| crystal | system | method | remark | electron affinity [eV] |
|---|---|---|---|---|
| WTe2 (tungsten ditelluride) | sheet, ε_xx = +3%, other strain components zero, x ∥ shortest lattice vector | PBE | - | 3.8 |
| As2S3 (arsenic(III) sulfide) | sheet, -1% in-plane uniaxial strain perpendicular to the shortest lattice vector | PBEsol+D3 | - | 3.7 |
| As1 Sb1 Se1 Te2 | sheet, cell parameters taken from SbScSeTe2 | PBEsol | - | 4.3 |
| S3 Se1 W2 | sheet | PBE | doubtful | 3.6 |
| HgCl2 (mercury(II) chloride) | sheet, cell parameters taken from CdCl2 | r2SCAN | - | 4.8 |
| NiBr2 | sheet, -1% uniaxial strain in its plane, at right angles to a shortest lattice vector | PBE | - | 4.9 |
| Bi3 Sb1 Te6 | sheet | HSE06@PBE | - | 4.3 |
| SnSSe | sheet | LDA | doubtful | 6.0 |
| GaSe | sheet | PBE | - | 4.0 |
| In4 S1 Se3 | sheet | WC | doubtful | 4.5 |
| Sb2 Se1 Te2 | sheet | PBEsol | - | 4.1 |
| S1 Se1 W1 | sheet | HSE03 | doubtful | 3.9 |
| Bi2 Sb4 Se3 Te6 | sheet | PBEsol | - | 4.6 |
| Ga5 In1 Te6 | sheet, +1.2% in-plane biaxial strain | PBEsol | - | 3.7 |
| I2 S1 Sb2 Se1 | sheet, +3% in-plane biaxial strain | r2SCAN+D3(BJ) | - | 4.5 |
| As2Se3 | sheet | LDA | - | 3.8 |
| Mo1 O6 W1 | sheet, uniaxial strain of +2% in the sheet plane, transverse to the shortest primitive vector, no Poisson relaxation | PBEsol | doubtful | 7.3 |
| Mo1 S4 W1 | sheet, +1.5% in-plane uniaxial strain perpendicular to the shortest lattice vector | revPBE+SOC | - | 4.2 |
| As2 Cd1 S6 Sn1 | sheet | PBEsol | - | 4.7 |
| PbS (lead(II) sulfide) | sheet, cell parameters taken from SnS | LDA | doubtful | 3.2 |
| InSe (indium monoselenide) | sheet | r2SCAN | - | 4.3 |
| H2 Mg2 O3 | sheet, +0.75% in-plane biaxial strain | PBEsol | - | 1.0 |
| B2 N1 P1 | sheet, +1.5% in-plane biaxial strain | r2SCAN | - | 3.0 |
| Mo1 O6 Te1 | sheet | PBEsol | doubtful | 7.8 |
| I1 N1 Zn2 | sheet | PW91 | doubtful | 3.9 |
| Ag1 Bi1 P2 Te6 | sheet | revPBE+D3(BJ) | doubtful | 3.7 |
| SnO (tin monoxide) | sheet, +1.2% uniaxial strain along the shortest lattice vector | PBE | - | 2.4 |
| ZrSSe | sheet, +3% biaxial strain in its plane | PBEsol | doubtful | 5.0 |
| GeSb2Te4 (GST124) | sheet | HSE03 | doubtful | 4.0 |
| Ga2 S1 Se1 | sheet | PBE+D3(BJ) | doubtful | 3.7 |
| S6 Sn2 Zr1 | sheet | LDA | - | 5.9 |
| Pt3 S1 Se5 | sheet, cell parameters taken from Sn3SSe5 | PBE | doubtful | 4.7 |